{"compound": "COOH adsorbed on Ru(0001) precovered with 1.3 dmbd per nm²", "system": "1.59 nm² cell, dmbd: 2,3-dimethylbutadiene", "method": "rev-vdW-DF2", "nearest-neighbour O_ads–Ru_surf distance [Å]": 2.18, "nearest-neighbour C_ads–Ru_surf distance [Å]": 2.02, "maximum O–C bond distance in the adsorbate [Å]": 1.35, "d_O–H of the adsorbed species [Å]": 0.98}